Calculations on non-crystalline Si0.52Al0.37P0.11O1.87 with r2SCAN+rVV10 (remark: a learned potential made the glass) yield a density of 2.477 g cm⁻³, a tensile modulus of 76.9 GPa, an avg. CN of cations of 4.08, an average bond distance of 1.668 Å and an E_form of -2.95 eV per atom. Calculations on non-crystalline Sn0.56Ga0.23In0.21O1.78 with r2SCAN+rVV10 (remark: a learned potential made the glass) yield a density of 6.278 g cm⁻³, a tensile modulus of 116 GPa, an avg. CN of cations of 5.58, an average bond distance of 2.056 Å and an E_form of -1.80 eV per atom. Calculations on non-crystalline Ga0.64Zn0.19Si0.17O1.49 with r2SCAN (remark: a learned potential made the glass) yield a static dielectric constant of 10.7. With r2SCAN+rVV10, we obtain for non-crystalline Hf0.72Mg0.23Al0.05OxNy (N/(N+O) = 0.27) (remark: a learned potential made the glass) a density of 8.335 g cm⁻³, a tensile modulus of 149 GPa, an avg. CN of cations of 5.61, an average bond distance of 2.090 Å and an E_form of -2.99 eV per atom. Calculations on non-crystalline Hf0.6Ti0.21Si0.1Ta0.09O2.045 with r2SCAN (remark: a learned potential made the glass) yield a static dielectric constant of 19.3. With HSE06, we obtain for non-crystalline Ge38Se18.9Si20Te23.1 (remark: a learned potential made the glass) a calculated band gap Eg excluding band-tail states of 1.54 eV. With r2SCAN with HSE06's shift, we obtain for non-crystalline Hf0.59Al0.41OxNy (N/(N+O) = 0.17) (remark: a learned potential made the glass) a calculated Tauc gap of 4.40 eV and a refractive index n at λ = 633 nm of 2.067. With r2SCAN, we obtain for non-crystalline Sc0.36Al0.35Hf0.29O1.645 (remark: a learned potential made the glass) a static dielectric constant of 16.2.